The sulfur-calcium pair (S_O–Ca_Hf) in monoclinic HfO2 (charge +1, spin 1/2, on the O site with 3 Hf at a mean 2.08 Å, about C1 symmetry, nucleus: O with 1 S at 1.64 Å, 2 Hf at 2.19 to 2.26 Å and 1 Ca at 2.38 Å, 1.64 Å from the atom with the most spin) was studied in DD-PBE0 on HSE06 geometries (remark: this charge is never the stable one), where its ¹⁷O Fermi contact term equals -20.1 MHz, its axial component of the ¹⁷O hyperfine tensor, (A∥ − A_iso)/2 equals -26.0 MHz, its ¹⁷O quadrupolar coupling constant CQ equals -8.23 MHz and its local spin population from Voronoi analysis equals 0.142 electrons.
Within rev-vdW-DF2, a single Mg adatom on α-cristobalite SiO2(101) with 2.4 OSiMe3 and 2.4 OH per nm² (without surface reaction) (remark: the same calculation in r2SCAN+rVV10 missed its lab check; an atom lies within the surface) is found to have a binding energy relative to the free atom (positive = bound) of 0.16 eV.